Calculated properties

free-standing (-111) slab of monoclinic (P21/c) Hf₀.₅Zr₀.₅O₂ with 6 cation layers, Hf and Zr in alternate planes, bare, 2 Dy on Hf sites and 1 O vacancy per 44 Å² cell, dopants in the second cation layer; r2SCAN+rVV10 (remark: not checked against measurements; includes a move of the O vacancy to the surface); average effective coordination number of Dy: 7.05; average nearest-neighbor bond length of Dy: 2.290 angstrom; average Bader charge of Dy: 2.12 e; shortest Dy–Dy distance: 3.64 angstrom; shortest Dy–V_O distance: 4.52 angstrom; average change in host bond vectors far from the dopant sites: 0.08 angstrom
fluorinated β-Ga₂O₃(010) in a reconstructed form, with terminal F and bridging F, after 0.7 O nm⁻² were each exchanged for 2 F, removal of one surface atom as GaF3(g), periodic surface cell, 1.37 nm² in area; r2SCAN+rVV10 (remark: not checked against measurements; a rebuilt layer, which a real surface needn't reach; an upper bound); energy cost of removal at the easiest site found, with any ligands abstracted from the surface: 4.44 eV
an extra Mo atom in amorphous Ta3N5, charge +6, mean over cells; DD-PBE0 on r2SCAN geometries (remark: not checked against measurements; a learned potential made the glass; a lower path may be missing); barrier to diffuse 10 Å from its lowest-energy site: 5.35 eV
gas-phase ligand exchange between SiH₃I and AlH₃ to form SiH₄ and AlH₂I; transition-state theory with Eckart tunneling on r2SCAN-D4//ωB97X-D3(BJ) (remark: not checked against measurements); log10(k∞/cm³ molecule⁻¹ s⁻¹) at 100 °C: -12.1; log10(k∞/cm³ molecule⁻¹ s⁻¹) at 200 °C: -12.2; log10(k∞/cm³ molecule⁻¹ s⁻¹) at 300 °C: -12.2; log10(k∞/cm³ molecule⁻¹ s⁻¹) at 400 °C: -12.2
W substituting for Al at the Σ5 (210)[001] symmetric tilt grain boundary in NiAl with the CsCl structure, Al substitutional site, 3.5 Å off the boundary plane, 1 solute/0.73 nm²; DFT-r2SCAN (remark: not checked against measurements); segregation energy relative to a substitutional site in bulk NiAl (negative = favorable segregation): 0.00 eV
hydroxylated (-111) surface of monoclinic ZrO₂ with 4.5 bridging OH groups per nm², C atom (bonded to 2 H, C and Si) of intact adsorbed (3-aminopropyl)triethoxysilane, at a coverage of 0.75/nm²; HSE06 ΔSCF on r2SCAN+rVV10 geometries (remark: its lab check passed, but had no case like this; a bond of the surface opens); binding energy Eb of the carbon 1s level with respect to the vacuum level of the surface without adsorbates (calibrated to one measured line): 289.86 eV
Al-substituted CdTe (F-43m, 3.12% Al occupancy on the Cd site, 4.5×10²⁰ cm⁻³), periodically arranged neutral impurities, cell dimensions from r2SCAN+rVV10 for the undoped crystal, no spin-orbit interaction; HSE06 on r2SCAN geometries (remark: not checked against measurements); host-core-aligned shift of the valence band maximum (VBM) with doping: -0.062 eV; VBM spectral weight: 97 %; Al contribution to the valence band maximum: 0.1 %; ΔEC on doping (host-core aligned): -0.123 eV; Bloch spectral weight of the CB edge: 97 %; Al character of the CBM: 2.5 %
the aqueous cleavage of the Si-C bond of Si(CH3)(OH)2-CH3 (a cluster model of a low-k organosilicate) by acid hydrolysis with H3O⁺, 3 further explicit waters, etchant at 1 mol/L, an alternative to the lowest path found, direct path with no adduct; PBE0-D3(BJ)/SMD//B3LYP-D4 (remark: this method missed its lab check; probably too high, as the hydronium must stay beside the bond); overall free-energy barrier ΔG‡ (25 °C, largest climb from the reactants or any earlier minimum): 168.1 kJ/mol
Mg on Zr's site in amorphous Ni50Zr50, mean over sites; DFT-r2SCAN (remark: not checked against measurements; a learned potential made the glass; only 2 sites gave a value; sites were chosen for an easy hop of the host's atom); energy gained on bringing a Zr vacancy from far away to a neighbouring site: -0.05 eV; ΔE‡ for the hop into a neighboring Zr vacancy: 0.17 eV
adsorbate-free Cu (100) facet, C atom (in C5H5; bonded to H and 2 C, and to Cu of the surface; one of 4 alike) of reacted MgCp2 (split into C5H5Mg (on Cu) and C5H5 (on Cu)), at a coverage of 0.99/nm²; r2SCAN ΔSCF on r2SCAN+rVV10 geometries (remark: not checked against measurements; other products may be lower); core-level C 1s binding-energy shift (relative to C bonded to H, 2 C and Mg in gaseous MgCp2, after adding the adsorbate-free surface's work function): -1.23 eV; initial-state part of the C 1s shift (relative to C bonded to H, 2 C and Mg in gaseous MgCp2, after adding the adsorbate-free surface's work function): 1.39 eV; final-state (screening) part of the C 1s shift (relative to C bonded to H, 2 C and Mg in gaseous MgCp2, after adding the adsorbate-free surface's work function): -2.62 eV
Pt₂Si (diplatinum silicide) (I4/mmm, #139), freestanding (101) thin film (t = 1.65 nm), 15 atomic layers thick, Pt surface and Si subsurface layers on each side, 0.82 Å apart before relaxation; DFT-r2SCAN; relaxed interlayer spacing d_1,2 (layers numbered from the top): 0.522 angstrom; relaxed interlayer spacing d_2,3 (layers numbered from the top): 0.920 angstrom; relaxed interlayer spacing d_3,4 (layers numbered from the top): 1.596 angstrom
reaction MoO2(acac)2* → MoO2(CH3C(O)CHC(CH2)O)(acac)* + H* on Mo(321) precovered with 7.8 O per nm², 1.67 nm² cell, acac: acetylacetonate; rev-vdW-DF2; C-H bond length in the transition state (breaking bond): 1.51 angstrom; magnitude of the imaginary frequency at the transition state in the rigid-slab approximation: 958 cm⁻¹; net Bader charge of the adsorbate at the transition state: -2.17 e; ΔE_ZPE‡ for the forward reaction: -0.13 eV
unmodified AlN (10-10) surface, ordered monolayer of the phosphonic acid C2H7O3P (R-PO(OH)2 → RPO3H* + H*, R = ethyl, H* on a surface anion), grafting density 2.59 molecules/nm², 2 per simulation cell; rev-vdW-DF2 (remark: this kind of calculation missed its lab check; protons moved, so the layer isn't quite the equation's product); monolayer thickness (top atom of the uncoated surface to top atom of the molecules, excluding H): 4.1 angstrom
monatomic hydrogen adsorbed on the (211) facet of Ir after adsorption of ethyl-Cp groups to an areal density of 1.6 nm⁻², slab area 1.82 × 10⁻¹⁴ cm² per cell; rev-vdW-DF2; total net Bader charge summed over the adsorbate atoms: -0.18 e; Δφ on adsorption: 0.01 eV; largest harmonic frequency of the adsorbed species: 1378 cm⁻¹
α-aluminium oxide (R-3c, #167), interstitial iridium atom, q = +2, S = 1/2, approximately Ci symmetry; DD-PBE0 on HSE06 geometries; spin population summed over all Al atoms: -0.01 electrons; spin population summed over all Ir atoms: 0.68 electrons; spin population summed over all O atoms: 0.33 electrons
HfO₂(-111) (monoclinic, clean surface), surface O atom (bonded to W of the adsorbate; 2.7 Å above the adsorbate-free surface's top heavy atom) beside the adsorbed product of the step WF5* → WF4* + F* (earlier: WF6 dissociates at its bond to F), at a coverage of 0.76/nm²; r2SCAN ΔSCF on r2SCAN+rVV10 geometries (remark: its lab check passed, but had no case like this; the product may have lower forms; less sure, as electrons probably drifted into a level that the hole pulls down); binding energy Eb of the oxygen 1s level with respect to the vacuum level of the surface without adsorbates (calibrated to one measured line): 536.78 eV; O 1s core-level shift with respect to the substrate line: 1.30 eV; final-state contribution to the O 1s core-level shift relative to the substrate peak: 0.31 eV
extra C atom at an interstitial site near the amorphous HfO₂/amorphous InGaZn₄O₇ interface, 4.3 Å into the amorphous HfO2 from interface 1, bonded to 3 O at charge +4, bonded to 1 Hf + 2 O at charge +2; TASK (remark: one site in one model; includes a wider rearrangement of the stack; not converged with the cell's size; the same calculation in HSE06 missed its lab check); effective correlation energy U_eff at charge state +3: -2.15 eV
amorphous In-Zn-O with In:Zn = 2:1, In atom (bonded to 6 O; 2.49 Å from the defect) at interstitial H (charge -1; as a hydroxyl; nearest metals Zn at 2.5 Å, In at 2.5 Å, Zn at 2.5 Å, In at 2.9 Å and Zn at 3.1 Å); DFT-r2SCAN (remark: not checked against measurements; a learned potential made the glass; it may ionize in a larger cell; metals trap two of the electrons, and in HSE06 such forms are almost never as stable as charge +1; without the cell's charged background, about 0.2 eV higher per unit of positive charge; with the core hole its sign may differ); ΔEB(In 1s, initial state) with respect to the pristine-film In average: -0.30 eV; initial-state In 1s core-level binding energy shift relative to the same atom in the defect-free structure: 0.14 eV
a-InGaZnO (In:Ga:Zn = 5:1:3), O atom (bonded to 3 In; 3.91 Å from the defect) at interstitial H (charge +1; as a hydroxyl; nearest metals Ga at 2.3 Å, In at 2.5 Å, Ga at 2.8 Å, In at 2.9 Å and Zn at 3.0 Å); HSE06 on r2SCAN geometries (remark: such values missed their lab check; a learned potential made the glass; includes a lasting rearrangement of the glass); nuclear quadrupole coupling constant C_Q of ¹⁷O: 5.57 MHz
MoO₂Cl₂ adsorbed on Si-terminated Mo₃Si(110) precovered with 14.8 H per nm², slab area 1.35 × 10⁻¹⁴ cm² per cell; RPBE//rev-vdW-DF2 (remark: the same calculation in rev-vdW-DF2 missed its lab check on clean surfaces; the layer rearranges into a higher form than its reference, and a lower one may exist; an adsorbed state may be short-lived; it may split as it lands); coverage-induced change in adsorption energy from the clean surface (positive if weaker): 0.50 eV
a-InGaZnO (In:Ga:Zn = 5:1:6), In atom (bonded to 6 O; 3.80 Å from the defect) at an O vacancy with one H 3.2 Å away (charge -1; as H on metal; the missing O was bonded to 1 In, 1 Ga and 1 Zn; the metals nearest to the vacant site are In at 1.7 Å, In at 2.0 Å, In at 2.3 Å, Zn at 2.3 Å and Zn at 3.7 Å); HSE06 on r2SCAN geometries (remark: such values missed their lab check, which had only other elements; a learned potential made the glass; the structure isn't a minimum in HSE06; metals trap two of the electrons, and in HSE06 such forms are almost never as stable as charge +1; the sign means little, as η is near 1); ¹¹⁵In nuclear quadrupole coupling constant (C_Q): -119 MHz
glassy In₂O₃, O atom (of those within 4 Å) whose 1s level changes most at an O vacancy (charge 0); LAK with a full core hole on r2SCAN geometries (remark: such values missed their lab check; a learned potential made the glass; most sites may ionize in a larger cell; some sites aren't minima in HSE06; some sites include a lasting rearrangement of the glass); mean O K-edge absorption onset over 21 sites (cross-section threshold 0.25 Mb, 1 eV broadening, calibrated to the measured ZnO peak): 531.03 eV; lowest O K-edge XAS onset energy among 21 sites (at a cross section of 0.25 Mb, broadened by 1 eV, aligned to the experimental ZnO peak): 530.27 eV; O K-edge XANES onset energy (maximum across 21 sites, 0.25 Mb cross-section criterion, 1 eV broadening, energy scale aligned with the measured ZnO peak): 531.53 eV; 1σ dispersion in the onset position of the oxygen K absorption edge over 21 sites: 0.33 eV; mean O K-edge NEXAFS onset of the 8 sites having 3 In as bonded neighbours (threshold of 0.25 Mb, spectra broadened by 1 eV and calibrated to the experimental peak of ZnO): 530.88 eV; mean O K-edge NEXAFS onset of the 13 sites having 4 In as bonded neighbours (threshold of 0.25 Mb, spectra broadened by 1 eV and calibrated to the experimental peak of ZnO): 531.11 eV
As vacancy near the heterointerface of Al₀.₂₅Ga₀.₇₅As grown pseudomorphically on GaAs(001), depth in Al₀.₂₅Ga₀.₇₅As = 5.0 Å relative to interface 1, first-shell neighbours 1×Al, 3×Ga; DFT-HSE06 (remark: one site in one model; one charge is only metastable; this method missed its lab check); thermodynamic charge transition level ε(+3/+1) referenced to the GaAs valence band maximum: -0.15 eV; (+3/+1) charge transition level below the CBM of GaAs: 1.40 eV; thermodynamic charge transition level ε(+3/+1) referenced to the Al₀.₂₅Ga₀.₇₅As valence band maximum: -0.01 eV; (+3/+1) charge transition level below the CBM of Al₀.₂₅Ga₀.₇₅As: 1.59 eV; thermodynamic charge transition level ε(+2/+1) referenced to the GaAs valence band maximum: -0.33 eV; (+2/+1) charge transition level below the CBM of GaAs: 1.58 eV
Hf(HCl)CpNCl2 adsorbed on Hf/N-terminated HfN(100); rev-vdW-DF2 (remark: an adsorbate's ring lies on the surface, and has nearly left its metal; some starts fell apart, so it may be short-lived); total net Bader charge summed over the adsorbate atoms: -1.92 e; adsorption-induced work function change at a coverage of one adsorbate per 1.54 nm²: 0.43 eV; largest harmonic frequency of the adsorbed species: 3100 cm⁻¹